Calculated properties

## SrLaMgNbO$_{6}$ in I-4, #82, holes
HSE06 with spin–orbit coupling results
Seebeck coefficient S at T = 600 K and doping concentration 1e+18 cm⁻³: 815 uV/K
Seebeck coefficient S at T = 600 K and doping concentration 1e+19 cm⁻³: 617 uV/K
Seebeck coefficient S at T = 600 K and doping concentration 1e+20 cm⁻³: 419 uV/K
Seebeck coefficient S at T = 600 K and doping concentration 1e+21 cm⁻³: 226 uV/K

## GeSe in R-3m, #166, holes
HSE06 with spin–orbit coupling results
Seebeck coefficient S at T = 600 K and doping concentration 1e+18 cm⁻³: -97 uV/K
Seebeck coefficient S at T = 600 K and doping concentration 1e+19 cm⁻³: 18 uV/K
Seebeck coefficient S at T = 600 K and doping concentration 1e+20 cm⁻³: 129 uV/K

## Ti2Ni2AlSb in I-42d, holes
r²SCAN with spin–orbit coupling results
remark: The undoped crystal's own electrons and holes change the coefficient by 10 μV/K or more up to 10¹⁹ per cm³ at 600 K and up to 10²⁰ at 900 K, and the second set's often at heavier doping and lower temperature too. Those values, of which some even have their sign reversed, hang on the gap, and on giving electrons and holes the same relaxation time. HSE06 gives these bands a gap of 0.79 eV
Seebeck coefficient S at T = 600 K and doping concentration 1e+18 cm⁻³: 16 uV/K
Seebeck coefficient S at T = 600 K and doping concentration 1e+19 cm⁻³: 588 uV/K
Seebeck coefficient S at T = 600 K and doping concentration 1e+20 cm⁻³: 423 uV/K
Seebeck coefficient S at T = 600 K and doping concentration 1e+21 cm⁻³: 227 uV/K

## chalcopyrite MgGeSb$_{2}$, holes
HSE06 with spin–orbit coupling results
Seebeck coefficient S at T = 600 K and doping concentration 1e+18 cm⁻³: 479 uV/K
Seebeck coefficient S at T = 600 K and doping concentration 1e+19 cm⁻³: 292 uV/K
Seebeck coefficient S at T = 600 K and doping concentration 1e+20 cm⁻³: 147 uV/K
Seebeck coefficient S at T = 600 K and doping concentration 1e+21 cm⁻³: 51 uV/K

## δ-SrSiO$_{3}$, holes
HSE06 with spin–orbit coupling results
Seebeck coefficient S at T = 600 K and doping concentration 1e+18 cm⁻³: 724 uV/K
Seebeck coefficient S at T = 600 K and doping concentration 1e+19 cm⁻³: 525 uV/K
Seebeck coefficient S at T = 600 K and doping concentration 1e+20 cm⁻³: 326 uV/K
Seebeck coefficient S at T = 600 K and doping concentration 1e+21 cm⁻³: 117 uV/K

## ScRuP in P-62m, holes
r²SCAN with spin–orbit coupling results
remark: The undoped crystal's own electrons and holes change the coefficient by 10 μV/K or more up to 10²¹ per cm³ at 300 K, up to 10²¹ at 600 K and up to 10²¹ at 900 K, and the second set's often at heavier doping and lower temperature too. Those values, of which some even have their sign reversed, hang on the overlap, and on giving electrons and holes the same relaxation time. r2SCAN can close a real gap. HSE06 gives these bands no gap
Seebeck coefficient S at T = 600 K and doping concentration 1e+18 cm⁻³: -1 uV/K
Seebeck coefficient S at T = 600 K and doping concentration 1e+19 cm⁻³: -1 uV/K
Seebeck coefficient S at T = 600 K and doping concentration 1e+20 cm⁻³: -1 uV/K
Seebeck coefficient S at T = 600 K and doping concentration 1e+21 cm⁻³: -3 uV/K

## Ag2PdSnF8 in P-1, holes
HSE06 with spin–orbit coupling results
remark: The holes are so heavy that they may hop rather than move in bands, which the calculation assumes
Seebeck coefficient S at T = 600 K and doping concentration 1e+18 cm⁻³: 811 uV/K
Seebeck coefficient S at T = 600 K and doping concentration 1e+19 cm⁻³: 612 uV/K
Seebeck coefficient S at T = 600 K and doping concentration 1e+20 cm⁻³: 414 uV/K
Seebeck coefficient S at T = 600 K and doping concentration 1e+21 cm⁻³: 213 uV/K

## SrZn(CN$_{2}$)$_{2}$ in Cmcm, #63, holes
r²SCAN with spin–orbit coupling results
Seebeck coefficient S at T = 600 K and doping concentration 1e+18 cm⁻³: 695 uV/K
Seebeck coefficient S at T = 600 K and doping concentration 1e+19 cm⁻³: 497 uV/K
Seebeck coefficient S at T = 600 K and doping concentration 1e+20 cm⁻³: 301 uV/K
Seebeck coefficient S at T = 600 K and doping concentration 1e+21 cm⁻³: 127 uV/K